Simulation summary

C$_{30}$H$_{34}$O$_8$ in C2, monoclinic; r2SCAN+rVV10 shifted to the HSE06 gap; refractive index at 589 nm (at 14° from a) 1.60; refractive index at 589 nm (along b) 1.72; refractive index at 589 nm (at 37° from c) 1.77
Rb2Zn3PuF12 in R-3m; r2SCAN shifted to the HSE06 gap; refractive index at 589 nm (across c) 1.54; refractive index at 589 nm (along c) 1.52
Bi$_3$Co$_3$Nb$_2$Mg in Cc, monoclinic; r2SCAN shifted to the HSE06 gap; refractive index at 589 nm (at 9° from c) 6.07; refractive index at 589 nm (along b) 6.39; refractive index at 589 nm (nearly perpendicular to the bc plane) 6.30
VK$_3$Cl$_7$ in Cm, monoclinic; r2SCAN+U+rVV10 shifted to the HSE06 gap; refractive index at 589 nm (at 20° from c) 1.99; refractive index at 589 nm (along b) 2.09; refractive index at 589 nm (at 37° from a) 2.30
C$_{26}$H$_{16}$CuN$_4$O$_4$ in P$\bar{1}$, triclinic; r2SCAN+rVV10 shifted to the HSE06 gap; refractive index at 589 nm (at 38° from a) 1.67; refractive index at 589 nm (at 12° from b) 1.77; refractive index at 589 nm (at 45° from c) 2.03
PaLi$_2$O$_3$ in Cmmm, orthorhombic; r2SCAN shifted to the HSE06 gap; refractive index at 589 nm (along a) 2.16; refractive index at 589 nm (along b) 2.12; refractive index at 589 nm (along c) 2.10
Tl2MnGeSe4 in I-42m; r2SCAN+rVV10 shifted to the HSE06 gap; refractive index at 589 nm (across c) 3.46; refractive index at 589 nm (along c) 3.61
RbMnTiCl6 in C2/c; r2SCAN+U+rVV10 shifted to the HSE06 gap; refractive index at 589 nm (at 24° from c) 1.73; refractive index at 589 nm (at 25° from a) 1.75; refractive index at 589 nm (along b) 1.76
CoNaKBr$_4$ in P2$_1$/m, monoclinic; r2SCAN+U+rVV10 shifted to the HSE06 gap; refractive index at 589 nm (along b) 1.76; refractive index at 589 nm (at 9° from c) 1.76; refractive index at 589 nm (nearly perpendicular to the bc plane) 1.77
BaGdFe2O5 in Pmma; r2SCAN+U shifted to the HSE06 gap; refractive index at 589 nm (along a) 2.34; refractive index at 589 nm (along b) 2.30; refractive index at 589 nm (along c) 2.26
Ac$_2$AsH$_2$I in P$\bar{3}$m1, trigonal; r2SCAN shifted to the HSE06 gap; refractive index at 589 nm (across c) 2.99; refractive index at 589 nm (along c) 2.97
KTh$_2$P$_3$O$_{12}$ in C2/c, monoclinic; r2SCAN shifted to the HSE06 gap; refractive index at 589 nm (at 34° from c) 1.71; refractive index at 589 nm (along b) 1.73; refractive index at 589 nm (at 46° from a) 1.74
AgTaO$_5$Se in Pbcm, orthorhombic; r2SCAN shifted to the HSE06 gap; refractive index at 589 nm (along a) 2.09; refractive index at 589 nm (along b) 2.05; refractive index at 589 nm (along c) 2.10
Li8Sb2Se in Immm; r2SCAN shifted to the HSE06 gap; refractive index at 589 nm (along a) 2.93; refractive index at 589 nm (along b) 3.24; refractive index at 589 nm (along c) 3.08
Cr$_5$LiS$_8$ in Cm, monoclinic; r2SCAN shifted to the HSE06 gap; refractive index at 589 nm (at 36° from c) 3.20; refractive index at 589 nm (at 52° from a) 3.31; refractive index at 589 nm (along b) 3.41
SmPS4 in I41/acd; r2SCAN shifted to the HSE06 gap; refractive index at 589 nm (across c) 2.44; refractive index at 589 nm (along c) 2.49
Cd$_5$GeBr$_{12}$ in C2/m, monoclinic; r2SCAN+rVV10 shifted to the HSE06 gap; refractive index at 589 nm (perpendicular to the ab plane) 2.12; refractive index at 589 nm (along b) 2.17; refractive index at 589 nm (along a) 2.17
C$_4$H$_{16}$CoN$_{11}$O$_3$ in C2/c, monoclinic; r2SCAN+rVV10 shifted to the HSE06 gap; refractive index at 589 nm (at 40° from c) 1.63; refractive index at 589 nm (along b) 1.88; refractive index at 589 nm (at 50° from a) 1.93
SnBaH$_2$Cl$_8$ in P$\bar{1}$, triclinic; r2SCAN+rVV10 shifted to the HSE06 gap; refractive index at 589 nm (at 35° from a) 1.74; refractive index at 589 nm (at 39° from b) 1.76; refractive index at 589 nm (at 15° from c) 1.85
Sr$_2$OTe in P4/nmm, tetragonal; r2SCAN+rVV10 shifted to the HSE06 gap; refractive index at 589 nm (across c) 2.33; refractive index at 589 nm (along c) 2.23
Sr3FeRhO6 in R-3c; r2SCAN+U shifted to the HSE06 gap; refractive index at 589 nm (across c) 2.11; refractive index at 589 nm (along c) 2.47
HfY$_3$Rb$_3$S$_8$ in R$\bar{3}$m, rhombohedral; r2SCAN+rVV10 shifted to the HSE06 gap; refractive index at 589 nm (across c) 2.34; refractive index at 589 nm (along c) 2.18
(C$_8$H$_{12}$N$_2$)(C$_2$H$_2$O$_4$) in P$\bar{1}$, triclinic; r2SCAN+rVV10 shifted to the HSE06 gap; refractive index at 589 nm (at 18° from a) 1.57; refractive index at 589 nm (at 39° from c) 1.75; refractive index at 589 nm (at 37° from b) 1.86
Ca$_3$CoC$_3$N$_3$ in P6$_3$/m, hexagonal; r2SCAN shifted to the HSE06 gap; refractive index at 589 nm (across c) 3.61; refractive index at 589 nm (along c) 2.49
stillwellite-type BaBPO$_5$; r2SCAN shifted to the HSE06 gap; refractive index at 589 nm (across c) 1.66; refractive index at 589 nm (along c) 1.67
Ac$_5$As$_2$O$_{10}$Cl in C2/m, monoclinic; r2SCAN shifted to the HSE06 gap; refractive index at 589 nm (at 8° from c) 1.94; refractive index at 589 nm (along b) 1.98; refractive index at 589 nm (nearly perpendicular to the bc plane) 2.01
MgPbCa$_2$Br$_8$ in P2/m, monoclinic; r2SCAN shifted to the HSE06 gap + spin-orbit coupling; refractive index at 589 nm (at 41° from a) 1.96; refractive index at 589 nm (at 40° from c) 2.00; refractive index at 589 nm (along b) 2.04
IrLi$_2$Na$_2$O$_4$ in C2/m, monoclinic; r2SCAN shifted to the HSE06 gap; refractive index at 589 nm (at 8° from b) 0.86; refractive index at 589 nm (at 8° from c) 1.83; refractive index at 589 nm (nearly perpendicular to the bc plane) 1.94
EuCu2SiS4 in I-42m; r2SCAN shifted to the HSE06 gap; refractive index at 589 nm (across c) 2.71; refractive index at 589 nm (along c) 2.50
LiV$_2$F$_{10}$·2H$_2$O in P1, triclinic; r2SCAN+U+rVV10 shifted to the HSE06 gap; refractive index at 589 nm (at 30° from a) 1.65; refractive index at 589 nm (at 22° from b) 1.69; refractive index at 589 nm (at 17° from c) 1.74
Cu2ZnSiTe2S2 in Fmm2; r2SCAN shifted to the HSE06 gap; refractive index at 589 nm (along a) 2.84; refractive index at 589 nm (along b) 3.22; refractive index at 589 nm (along c) 3.34
MoO$_5$S in P$\bar{1}$, triclinic; r2SCAN+U shifted to the HSE06 gap; refractive index at 589 nm (at 43° from c) 2.61; refractive index at 589 nm (at 43° from b) 1.85; refractive index at 589 nm (at 37° from a) 1.86